* hydroxylated (0001) surface of α-Al2O3 at a bridging OH coverage of 15.3 nm⁻², band of the O-H stretch of hydrogen-bonded OH bonded to two Al (the higher in wavenumber of 2 such; one mode per cell) at the reacting site after the step O-SiMe3* + ZnEt2 → O-ZnEt* + SiMe3Et (earlier: SiMe3(NMe2) binds at O-H and loses NMe2 as HNMe2), 1.4 nm² cell: rev-vdW-DF2 (remark: not checked against measurements; the product may have lower forms) per-cell infrared absorption intensity for light polarized normal to the surface 0.9 km/mol
* silicon (111) surface terminated with one OH group per outermost atom, band of the symmetric Si-O stretch of O bonded to two Si (mixed with the symmetric Si-C stretch of CH3 bonded to Si; one mode per cell) at the reacting site after the step O-H* + SiMe3(NMe2) → O-SiMe3* + HNMe2, 1.2 nm² cell: rev-vdW-DF2 (remark: not checked against measurements; an idealized termination; the product may have lower forms) per-cell infrared absorption intensity for light polarized normal to the surface 0.0 km/mol
* AlN(10-10), with one NH2 on each top Al and one H on each top N, band of the rock of NH2 bonded to Al (mixed with the wag of NH2 bonded to Al; the higher in wavenumber of 2 such; one mode per cell) at the reacting site after the step N-H* + HfCl4 → N-HfCl3* + HCl, 0.9 nm² cell: HSE06-D3(BJ) (remark: not checked against measurements; this method's intensities are noisy here, and weak ones by twofold or more; the product may have lower forms) per-cell infrared absorption intensity for light polarized normal to the surface 0.2 km/mol
* low-cristobalite SiO2(101) (single-silanol coverage: 4.9 nm⁻²), band of the Si-O stretch of OH bonded to Si (mixed with the bend of OH bonded to Si; motion of the slab's own bonds; 5 modes per cell) at the reacting site before the step O-H* + Ru(EtCp)(dmpd) → O-Ru(dmpd)* + EtCpH (dmpd = 2,4-dimethylpentadienyl), 1.6 nm² cell: PBEsol (remark: not checked against measurements) per-cell infrared absorption intensity for light polarized normal to the surface 300 km/mol
* Ge(100)-(2×1), with one H on each dimer atom, band of the C-H stretch of CH3 bonded to N (the lower in wavenumber of 2 such; 2 modes per cell) at the reacting site after the step Ge-H* + SiMe3(NMe2) → Ge-NMe2* + SiHMe3, 1.3 nm² cell: r2SCAN+rVV10 (remark: not checked against measurements; the product may have lower forms) per-cell infrared absorption intensity for light polarized normal to the surface 11 km/mol
* β-Si3N4(0001) with 6.0 NH2/nm² and 6.0 NH/nm², band of the bend of NH bonded to two Si (the highest in wavenumber of 3 such; one mode per cell) at the reacting site after the step N-H* + HfBr4 → N-HfBr3* + HBr, 1.5 nm² cell: r2SCAN+rVV10 (remark: not checked against measurements; the product may have lower forms) per-cell infrared absorption intensity for light polarized normal to the surface 0.0 km/mol
* clean GaAs(110), band of the Ga-O stretch of O bonded to Ga and Mo (mixed with the skeletal bend at Mo bonded to As, Cl and two O; skeletal bend at Ga bonded to three As and O; one mode per cell) at the reacting site after the step MoO2Cl2 → MoO2Cl* + Cl*, 1.4 nm² cell: rev-vdW-DF2 (remark: not checked against measurements; the product may have lower forms) per-cell infrared absorption intensity for light polarized normal to the surface 0.2 km/mol
* amorphous InGaZnO4 with 6.9 OH per nm², band of the bend of OH bonded to Ga and In (mixed with the Si-O stretch of O bonded to Ga and Si; one mode per cell) at the reacting site after the step O-H* + O-SiH3* → (O)2SiH2* + H2 (earlier: SiH3(NiPr2) binds at O-H and loses NiPr2 as HNiPr2), 1.2 nm² cell: PBEsol (remark: not checked against measurements; one small patch, and a learned potential made the glass; the product may have lower forms; rough, from few k-points) IR intensity per cell summed over both in-plane directions 14 km/mol
* clean (111) surface of aluminum, band of the skeletal bend at C bonded to O and Ru (mixed with the skeletal bend at Ru bonded to three Al and six C; symmetric Ru-C stretch of C bonded to O and Ru; the 2nd highest in wavenumber of 3 such; 2 modes per cell) at the reacting site after the step Ru(dmbd)(CO)3 → Ru(dmbd)(CO)2* + CO* (dmbd = 2,3-dimethylbutadiene), 1.1 nm² cell: r2SCAN+rVV10 (remark: not checked against measurements; the product may have lower forms) per-cell infrared absorption intensity for light polarized normal to the surface 14 km/mol
* clean (110) surface of molybdenum, band of the in-plane vibration of H bonded to three Mo (the highest in wavenumber of 3 such; one mode per cell) at the reacting site before the step SiH2* → SiH* + H* (earlier: SiH4 dissociates at its bond to H, then the fragment gives H to the face), 1.1 nm² cell: r2SCAN+rVV10 (remark: not checked against measurements) per-cell infrared absorption intensity for light polarized normal to the surface 0.1 km/mol